Ru2TiSb [#123]
functional: MN15-L
density of states within about 0.2 eV of the Fermi level: 0.569 states/eV per atom
mean Fermi velocity: 3.483 10⁵ m/s

Co2WSi6 [C222]
functional: rVV10
density of states within about 0.2 eV of the Fermi level: 0.739 states/eV per atom

SnZnMg [#186]
functional: AM05
density of states within about 0.2 eV of the Fermi level: 0.270 states/eV per atom

D022 Ni3V [#139], [100]–[001] shear strain: +3.38%
functional: SG4
density of states within about 0.2 eV of the Fermi level: 0.661 states/eV per atom
mean Fermi velocity: 2.725 10⁵ m/s
energy relative to the unstrained cell: 5.953 meV/atom
shear stress: 5.201 GPa

CuAuSrGe2 [#119]
functional: rMS-RPBEl
density of states within about 0.2 eV of the Fermi level: 0.314 states/eV per atom

Mo3Al5 [Cmmm]
functional: r2SCAN
density of states within about 0.2 eV of the Fermi level: 0.612 states/eV per atom

MoHfS3Te [#156], under biaxial strain of +1.6% in the (0001) plane
functional: rev-vdW-DF2
density of states within about 0.2 eV of the Fermi level: 0.364 states/eV per atom
energy relative to the unstrained cell: 7.040 meV/atom
mean in-plane stress, positive in tension: 3.194 GPa

C38-type manganese aluminum germanide, at p = 20 GPa
functional: r2SCAN+rVV10
density of states within about 0.2 eV of the Fermi level: 0.267 states/eV per atom
spin polarisation near the Fermi level: 28.30 %
largest spin moment on one atom: 2.249 μB
measured: MnAlGe (Cu2Sb type, P4/nmm) at ambient pressure: ordered moment = 1.7 μB (for Mn, M(I) site)

Co4Ti3Ni [Im-3m]
functional: r2SCAN+rVV10
density of states within about 0.2 eV of the Fermi level: 0.786 states/eV per atom
spin polarisation near the Fermi level: 6.64 %
largest spin moment on one atom: 1.187 μB

InRu3Y4 [#123], at the lattice parameters of Sc4Ru3In
functional: LDA
density of states within about 0.2 eV of the Fermi level: 0.526 states/eV per atom

titanium(IV) selenide [#186], under biaxial strain of -0.8% in the (0001) plane
functional: OFR2
density of states within about 0.2 eV of the Fermi level: 0.300 states/eV per atom

Ga2InBSb3P [#8], at the lattice parameters of InGa2BAs3P
functional: HSE06
density of states within about 0.2 eV of the Fermi level: 0.046 states/eV per atom